DFT results

rubidium tetrachlorogallate (RbGaCl<sub>4</sub>) (Pnma, no. 62) / r2SCAN+rVV10 / mass density: 2.79 g cm⁻³ / formation energy ΔE<sub>cp</sub> relative to the most competing phases: -129 meV per atom / E<sub>coh</sub>: 3.32 eV per atom
CaInBr<sub>3</sub> (Cmcm, no. 63) / r2SCAN+rVV10 / mass density: 4.13 g cm⁻³ / formation energy ΔE<sub>cp</sub> relative to the most competing phases: -3 meV per atom / E<sub>coh</sub>: 3.54 eV per atom
TmHg<sub>2</sub>Zn (Fm-3m, no. 225) / r2SCAN meta-GGA / mass density: 12.75 g cm⁻³ / formation energy ΔE<sub>cp</sub> relative to the most competing phases: 49 meV per atom / DOS at E<sub>F</sub>: 0.29 per eV per atom
CsAgTiSe<sub>3</sub> (Cmcm, no. 63) / r2SCAN+rVV10 / mass density: 5.54 g cm⁻³ / formation energy ΔE<sub>cp</sub> relative to the most competing phases: 133 meV per atom / E<sub>coh</sub>: 3.85 eV per atom / DOS at E<sub>F</sub>: 0.12 per eV per atom
Si<sub>3</sub>B<sub>2</sub>O<sub>9</sub> (C2, no. 5) / r2SCAN+rVV10 / mass density: 2.58 g cm⁻³ / E<sub>coh</sub>: 6.63 eV per atom
L12 TiIr3 (Pm-3m) / r2SCAN meta-GGA / mass density: 18.16 g cm⁻³ / E<sub>coh</sub>: 7.30 eV per atom / DOS at E<sub>F</sub>: 0.67 per eV per atom
Nb6MoPd (R-3m) / r2SCAN+rVV10 / mass density: 9.26 g cm⁻³ / formation energy ΔE<sub>cp</sub> relative to the most competing phases: 66 meV per atom / E<sub>coh</sub>: 6.45 eV per atom / DOS at E<sub>F</sub>: 0.81 per eV per atom
BaSrPt2 (P-6m2) / r2SCAN+rVV10 / mass density: 8.96 g cm⁻³ / formation energy ΔE<sub>cp</sub> relative to the most competing phases: 16 meV per atom / E<sub>coh</sub>: 4.94 eV per atom / DOS at E<sub>F</sub>: 0.23 per eV per atom
TaMo (P4/nmm, no. 129) / r2SCAN meta-GGA / mass density: 13.77 g cm⁻³ / formation energy ΔE<sub>cp</sub> relative to the most competing phases: -46 meV per atom / E<sub>coh</sub>: 6.93 eV per atom / DOS at E<sub>F</sub>: 0.57 per eV per atom
IrAl<sub>2</sub>Si (P-3m1, no. 164) / r2SCAN meta-GGA / mass density: 7.73 g cm⁻³ / E<sub>coh</sub>: 5.29 eV per atom / DOS at E<sub>F</sub>: 0.079 per eV per atom
Cu2SiS3 (Imm2) / r2SCAN meta-GGA / mass density: 3.99 g cm⁻³ / formation energy ΔE<sub>cp</sub> relative to the most competing phases: 17 meV per atom / E<sub>coh</sub>: 4.09 eV per atom [experiment: Cu2SiS3 (wurtzite, P63mc): density = 3.81 g/cm³ (300 K, high-temperature allotrope)]
BaSrNi<sub>2</sub>O<sub>6</sub> (P-6m2, no. 187) / r2SCAN+U+rVV10 / mass density: 5.87 g cm⁻³ / formation energy ΔE<sub>cp</sub> relative to the most competing phases: 21 meV per atom
ordered RuGa<sub>0.5</sub>Al<sub>1.5</sub> (P4mm, no. 99) / r2SCAN+rVV10 / mass density: 7.15 g cm⁻³ / E<sub>coh</sub>: 5.26 eV per atom / DOS at E<sub>F</sub>: 0.059 per eV per atom
KPd<sub>3</sub>Bi<sub>4</sub> (P-3m1, no. 164) / GGA-PBEsol / mass density: 9.35 g cm⁻³ / DOS at E<sub>F</sub>: 0.44 per eV per atom
CsScPb (P4/nmm, no. 129) / r2SCAN meta-GGA / mass density: 5.29 g cm⁻³ / formation energy ΔE<sub>cp</sub> relative to the most competing phases: 15 meV per atom / E<sub>coh</sub>: 2.92 eV per atom
Ba2ZrS4 (I4/mmm) / r2SCAN meta-GGA / mass density: 4.18 g cm⁻³ / E<sub>coh</sub>: 5.31 eV per atom
SbNS2F6 (C2/m) / r2SCAN+D4 / mass density: 3.18 g cm⁻³
MgTlSb (P4/nmm, no. 129) / r2SCAN+rVV10 / mass density: 6.68 g cm⁻³ / formation energy ΔE<sub>cp</sub> relative to the most competing phases: 16 meV per atom / E<sub>coh</sub>: 2.61 eV per atom
RbNbMoO6 (Cc) / r2SCAN meta-GGA / mass density: 4.30 g cm⁻³ / formation energy ΔE<sub>cp</sub> relative to the most competing phases: -7 meV per atom / E<sub>coh</sub>: 5.82 eV per atom
Zn2TaN3 (Cmc21) / r2SCAN meta-GGA / mass density: 7.78 g cm⁻³ / formation energy ΔE<sub>cp</sub> relative to the most competing phases: -107 meV per atom / E<sub>coh</sub>: 4.90 eV per atom
Mg<sub>2</sub>Cd<sub>3</sub>O (R-3m, no. 166), non-spin-polarized / r2SCAN meta-GGA / mass density: 6.42 g cm⁻³ / E<sub>coh</sub>: 2.40 eV per atom / DOS at E<sub>F</sub>: 0.257 per eV per atom
Heusler Co<sub>2</sub>MnGa / r2SCAN meta-GGA / mass density: 8.80 g cm⁻³ / E<sub>coh</sub>: 4.10 eV per atom / DOS at E<sub>F</sub>: 0.60 per eV per atom
cubic Laves phase CaPd<sub>2</sub> / r2SCAN meta-GGA / mass density: 7.45 g cm⁻³ / formation energy ΔE<sub>cp</sub> relative to the most competing phases: -79 meV per atom / E<sub>coh</sub>: 4.14 eV per atom / DOS at E<sub>F</sub>: 0.55 per eV per atom
Nd<sub>4</sub>TaNb<sub>3</sub>O<sub>16</sub> (P2, no. 3) / r2SCAN meta-GGA / mass density: 6.69 g cm⁻³ / formation energy ΔE<sub>cp</sub> relative to the most competing phases: 1 meV per atom